DFT results

With r2SCAN+rVV10 with HSE06 band edges, we obtain for La4Ti3O12(0001) (R-3) covered by silica(10-10) (P3221) a valence band step from La4Ti3O12 to SiO2 of -1.71 eV and a conduction band step from La4Ti3O12 to SiO2 of 1.66 eV.
Calculations on 6H silicon carbide (0001)B covered by zirconia(101) (P42/nmc) with r2SCAN+rVV10 with HSE06 band edges yield a valence band step from SiC to ZrO2 of -3.36 eV and a conduction band step from SiC to ZrO2 of -0.58 eV.
With r2SCAN+rVV10 with HSE06 band edges, we obtain for bismuth diselenide (10-1) (C2/m) covered by potassium tetrachloroplatinate (100) (P4/mmm) a valence band step from BiSe2 to K2PtCl4 of -0.70 eV and a conduction band step from BiSe2 to K2PtCl4 of 1.67 eV.
Calculations on lead selenide (100) (Fm-3m) covered by calcium telluride (100) (Fm-3m) with r2SCAN+rVV10 with HSE06 band edges (remark: this method missed its lab check) yield a valence band step from PbSe to CaTe of -0.21 eV and a conduction band step from PbSe to CaTe of 1.66 eV.
With r2SCAN+rVV10 with dielectric-dependent hybrid r2SCAN band edges, we obtain for aluminum arsenide (100) (F-43m) covered by zinc tin arsenide (100) (I-42d), coincidence cell 2 (remark: not checked against measurements) a valence band step from AlAs to ZnSnAs2 of 0.76 eV and a conduction band step from AlAs to ZnSnAs2 of -0.85 eV.
Calculations on La3TaO7(001) (Cmcm) covered by lanthanum zirconate (110) (Fd-3m) with r2SCAN+rVV10 with HSE06 band edges yield a valence band step from La3TaO7 to La2Zr2O7 of -0.67 eV and a conduction band step from La3TaO7 to La2Zr2O7 of -0.05 eV.
With HSE06, we obtain for magnesium silicon arsenide (001) (I-42d) covered by AlInAs2(001) (P-4m2) [zincblende (100)], coincidence cell 2 (remark: not checked against measurements) a valence band step from MgSiAs2 to AlInAs2 of 0.14 eV.
Calculations on InGaP2(001) (P-4m2) [zincblende (100)] covered by magnesium silicon arsenide (001) (I-42d), coincidence cell 3 with r2SCAN+rVV10 (remark: not checked against measurements) yield a valence band step from InGaP2 to MgSiAs2 of 0.05 eV and a conduction band step from InGaP2 to MgSiAs2 of 0.11 eV.
Calculations on Fm-3m PbSe(100) on Fm-3m TbN(100) with r2SCAN+rVV10 with HSE06 band edges (remark: 4f levels left out; this method missed its lab check) yield a valence band step from TbN to PbSe of 0.11 eV and a conduction band step from TbN to PbSe of -0.47 eV.
With r2SCAN+rVV10 with HSE06 band edges, we obtain for Cd2GeAs4(100) (Pnma) covered by copper zinc silicon sulfide (010) (Pmn21) a valence band step from Cd2GeAs4 to Cu2ZnSiS4 of -0.63 eV and a conduction band step from Cd2GeAs4 to Cu2ZnSiS4 of 1.34 eV.
Calculations on I-42d AgInSe2(101) on I-42d ZnSnAs2(101), fit 2 with HSE06 (remark: this method missed its lab check) yield a valence band step from ZnSnAs2 to AgInSe2 of -0.29 eV and a conduction band step from ZnSnAs2 to AgInSe2 of -0.06 eV.
With r2SCAN+rVV10 with HSE06 band edges, we obtain for magnesium germanium nitride (010) (Pna21) covered by bismuth vanadate (010) (Pbcn) (remark: this method missed its lab check) a valence band step from MgGeN2 to BiVO4 of -0.35 eV and a conduction band step from MgGeN2 to BiVO4 of -1.13 eV.
Calculations on zirconia(111) (Fm-3m) covered by aluminum nitride (0001)A (P63mc) with r2SCAN+rVV10 with HSE06 band edges yield a valence band step from ZrO2 to AlN of 0.88 eV and a conduction band step from ZrO2 to AlN of 1.53 eV.
Calculations on silver tetrafluoroaurate (100) (I4/mcm) covered by carbon(100) (Fd-3m) with r2SCAN+rVV10 with HSE06 band edges yield a valence band step from AgAuF4 to C of -0.14 eV and a conduction band step from AgAuF4 to C of 2.86 eV.
Calculations on barium nickelate (10-10) (P63/mmc) covered by silica(10-10) (P3221) with r2SCAN+rVV10 with HSE06 band edges yield a valence band step from BaNiO3 to SiO2 of -1.30 eV and a conduction band step from BaNiO3 to SiO2 of 3.40 eV.
With r2SCAN+rVV10 with HSE06 band edges, we obtain for bismuth telluride (0001) (R-3m) covered by praseodymium oxysulfide (0001) (P-3m1) (remark: 4f levels left out) a valence band step from Bi2Te3 to Pr2O2S of -0.58 eV and a conduction band step from Bi2Te3 to Pr2O2S of 3.21 eV.